Calculated properties

According to HSE, a neutral Ca self-interstitial in Ca₂Ni₂GaC [Immm] (24 atoms per supercell, pure elements as reference) (remark: doubtful: it includes the strain energy of another functional's geometry) has a ΔEf of 2.59 eV. According to OFR2, the (110) face of VIr₂Zn [P4/mmm] (9.9 Å slab) has a calculated band gap Eg of 0.00 eV. At the GAM level, the (0001) surface of YLuO3 [R-3] (9.9 Å film) shows an electron affinity χ of 1.21 eV. According to HSE, the (001) face of Zr₆NbRh₅ [Immm] (6.9 Å slab) (remark: doubtful: it includes the strain energy of another functional's geometry) has a surface energy per unit area of 1.65 J/m2. At the HSE level, the (010) face of Ga₃NPSb [Cm] (3.7 Å slab) shows an electron affinity χ of 3.38 eV. At the GGA-PBEsol level, the (100) face of Ti₂Mo₃Si₃ [Ibam] (9.6 Å slab) shows a surface energy per unit area of 2.91 J/m2. At the r²SCAN level, Ca₃PBr₃ [Pm-3m] shows a conduction-band effective mass of 0.43 mₑ. At the DFT-LDA level, Ag substituting for Cd (site 3 of 3) in Rb2Cd5As4 [Cmcm] (1 in 20) (remark: doubtful: it includes the strain energy of another functional's geometry) shows a substitutional energy of 0.68 eV. At the OFR2 level, an In-for-Nb substitution in Nb₄N₅ [I4/m] (1 out of 16) shows a mean density of states in a window of roughly ±0.4 eV centred on EF of 0.216 states/eV per atom. According to OFR2, Ba₅Ag [P4/mmm] (remark: doubtful: it includes the strain energy of another functional's geometry) has a heat of formation of -0.04 eV per atom. According to HSE, ZrMnGe₂ [P4/nmm] has a mean density of states in a window of roughly ±0.2 eV centred on EF of 0.332 states/eV per atom, a degree of spin polarisation around EF of 17.28 % and a highest spin magnetic moment among all atomic sites of 3.933 Bohr magnetons. According to r²SCAN, TaPt₅ [C2/m] has a mean density of states in a window of roughly ±0.2 eV centred on EF of 0.606 states/eV per atom. According to HSE, a P-for-Mg substitution in LiNbO3-type magnesium titanate (1 out of 8) has a calculated E_gap (HOMO-LUMO) of 0.000 eV, a net μ_spin per cell of 1 Bohr magnetons and a highest spin magnetic moment among all atomic sites of 0.196 Bohr magnetons. According to WC, Cu₄MnNiGe₂S₈ [Amm2] has a mean density of states in a window of roughly ±0.4 eV centred on EF of 0.402 states/eV per atom, a degree of spin polarisation around EF of 0.55 % and a highest spin magnetic moment among all atomic sites of 4.255 Bohr magnetons. According to r²SCAN, Hg2SnSiAs4 [I-4] has a heat of formation of -0.05 eV per atom. According to TM, a neutral vacant Bi site in Pd₅BiSe [P4/mmm] (28 atoms per supercell) (remark: doubtful: the average over energy may be far from the value at the Fermi level itself, and can even change the other way) has a mean density of states in a window of roughly ±0.4 eV centred on EF of 0.604 states/eV per atom. According to r²SCAN, a slab cut parallel to the (11-20) plane of TaNi₂P₂ (thickness ≈ 15 Å, indices referred to the ordered cell) has a mean density of states in a window of roughly ±0.2 eV centred on EF of 0.522 states/eV per atom. According to r²SCAN, Ga₂Al₄AsSb₅ [P3m1] has a calculated max. energy gap near EF of 0.632 eV and a calculated E_gap (HOMO-LUMO) of 0.632 eV. According to DFT-LDA, the (001) face of PtNiZn₃ [C2/c] (8.6 Å slab) (remark: doubtful: it includes the strain energy of another functional's geometry) has a surface energy per unit area of 1.95 J/m2. According to r²SCAN, Y substituting for Ta in Ta2O5 [Cmmm] (1 in 8) (remark: doubtful) has a substitutional energy of 3.59 eV. At the TPSS level, the (11-20) face of AlBNP [P3m1] (9.5 Å slab) shows a calculated direct band gap of 1.720 eV. At the HSE level, the (110) face of In₂NAs [Pmc2₁] (13.5 Å slab) shows a calculated band gap Eg of 0.75 eV. At the GGA-PBEsol level, Sr2NiGe [R3m] shows a bulk modulus B of 26 GPa. At the GGA-PBEsol level, a neutral vacant Zn site (site 2 of 3) in Ba₂Pt₃PdZn₄ [P-4m2] (30 atoms per supercell, pure elements as reference) shows a ΔEf of 1.45 eV. At the TASK level, a neutral vacant Cs site (5-fold site) in Cs₃MnO₃ [P1] (28 atoms per supercell) shows a net μ_spin per cell of 1.008 Bohr magnetons and a highest spin magnetic moment among all atomic sites of 3.689 Bohr magnetons. According to GGA-PBEsol, a neutral vacant Cu site in SrPd₃CuB [P6/mmm] (36 atoms per supercell) has a mean density of states in a window of roughly ±0.4 eV centred on EF of 0.288 states/eV per atom. According to r2SCAN+D3(BJ)-ATM, a neutral vacant S site (site 5 of 8) in MgCd₄Zn₃S₈ [Pm] (32 atoms per supercell, pure elements as reference) (remark: doubtful: it includes the strain energy of another functional's geometry) has a ΔEf of 2.99 eV. At the Stillinger-Weber (force field) level, CdZn₃Se₃Te [P3m1] shows a V/N of 25.2 A^3/atom. According to r2SCAN+D3(BJ), a neutral Au vacancy (site 2 of 2) in ScAuO3 [Cmmm] (30-atom cell) has a calculated max. energy gap near EF of 0.865 eV and a calculated E_gap (HOMO-LUMO) of 0.865 eV. At the HSE level, Ti2MnF9 [P-3m1] shows a calculated E_gap (HOMO-LUMO) of 0.000 eV and a highest spin magnetic moment among all atomic sites of 4.463 Bohr magnetons. At the GGA-PBEsol level, a neutral V vacancy (14-fold site) in V8Ni [I4/mmm] (27-atom cell, V-rich) shows a ΔEf of 2.79 eV. At the r2SCAN+rVV10 level, nickel aluminate [Fd-3m] (remark: doubtful: the run may have ended in a false, metastable or unconverged electronic or spin state) shows a degree of spin polarisation around EF of -100 %.